Simulation summary

## a free-standing (110) film of 8 cation layers cut from polar orthorhombic (Pca21) HfO2, polar axis c, with 3 HCl taken up on each face per 36 Å² cell
r2SCAN+rVV10 results
remark: not checked against measurements; some molecules are loosely bound and turn easily; sensitive to the arrangement of H
effective coordination number in cation layer 1 (counted from the face with the higher vacuum level): 6.6
effective coordination number in cation layer 2 (counted from the face with the higher vacuum level): 6.4
effective coordination number in cation layer 3 (counted from the face with the higher vacuum level): 6.7
effective coordination number in cation layer 4 (counted from the face with the higher vacuum level): 6.7
effective coordination number in cation layer 5 (counted from the face with the higher vacuum level): 6.7
effective coordination number in cation layer 6 (counted from the face with the higher vacuum level): 6.8

## m-ZrO2 (-101) slab in vacuum (P21/c, 8 cation layers), NH groups replacing surface oxygen one for one, 3 per 35 Å² on each face
r2SCAN+rVV10 results
remark: not checked against measurements
effective coordination number in cation layer 1 (counted from the surface, mean of both faces): 5.8
effective coordination number in cation layer 2 (counted from the surface, mean of both faces): 6.7
effective coordination number in cation layer 3 (counted from the surface, mean of both faces): 6.75
effective coordination number in cation layer 4 (counted from the surface, mean of both faces): 6.7

## m-Hf0.5Zr0.5O2 (-111) slab in vacuum (P21/c, 5 cation layers), alternating Hf and Zr planes, 2 O per surface per 44 Å² cell replaced by 2 F each
r2SCAN+rVV10 results
remark: not checked against measurements
effective coordination number in cation layer 1 (counted from the face with the higher vacuum level): 6.1
effective coordination number in cation layer 2 (counted from the face with the higher vacuum level): 6.7
effective coordination number in cation layer 3 (counted from the face with the higher vacuum level): 6.7
effective coordination number in cation layer 4 (counted from the face with the higher vacuum level): 6.7
effective coordination number in cation layer 5 (counted from the face with the higher vacuum level): 6.7

## unsupported 10-cation-layer slab model of the rutile (P42/mnm) TiO2 (001) surface, 2×2 cell, with 2 × (O replaced by 2 F) on each face per 84 Å² cell
r2SCAN+rVV10 results
remark: not checked against measurements
effective coordination number in cation layer 1 (counted from the surface, mean of both faces): 4.2
effective coordination number in cation layer 2 (counted from the surface, mean of both faces): 5.1
effective coordination number in cation layer 3 (counted from the surface, mean of both faces): 5.5
effective coordination number in cation layer 4 (counted from the surface, mean of both faces): 5.6
effective coordination number in cation layer 5 (counted from the surface, mean of both faces): 5.7

## a free-standing (11-20) film of 10 cation layers cut from wurtzite (P63mc) ZnO, bare
r2SCAN+rVV10 results
remark: not checked against measurements
effective coordination number in cation layer 1 (counted from the surface, mean of both faces): 3.0
effective coordination number in cation layer 2 (counted from the surface, mean of both faces): 4.0
effective coordination number in cation layer 3 (counted from the surface, mean of both faces): 4.0
effective coordination number in cation layer 4 (counted from the surface, mean of both faces): 4.0
effective coordination number in cation layer 5 (counted from the surface, mean of both faces): 4.0

## unsupported 4-cation-layer slab model of the rutile (P42/mnm) GeO2 (110) surface, 2×1 supercell, 1 H2O adsorbed on each surface per 36 Å² cell
r2SCAN+rVV10 results
remark: not checked against measurements
effective coordination number in cation layer 1 (counted from the surface, mean of both faces): 5.6
effective coordination number in cation layer 2 (counted from the surface, mean of both faces): 6.0

## free-standing θ-Al2O3(-201) slab (C2/m) with 2 cation layers, orientation given in the axes of a 11.8 × 2.9 × 5.6 Å cell, both faces clean
r2SCAN+rVV10 results
remark: not checked against measurements; the film left that phase as it relaxed, and what it became depends on the search
effective coordination number in cation layer 1 (counted from the face with the higher vacuum level): 4.2
effective coordination number in cation layer 2 (counted from the face with the higher vacuum level): 4.5

## a free-standing (110) film of 8 cation layers cut from cubic (fluorite, Fm-3m) CeO2, with 1 × (O replaced by 2 F) on each face per 42 Å² cell
r2SCAN+rVV10 results
remark: not checked against measurements
effective coordination number in cation layer 1 (counted from the surface, mean of both faces): 6.0
effective coordination number in cation layer 2 (counted from the surface, mean of both faces): 7.9
effective coordination number in cation layer 3 (counted from the surface, mean of both faces): 8.0
effective coordination number in cation layer 4 (counted from the surface, mean of both faces): 8.0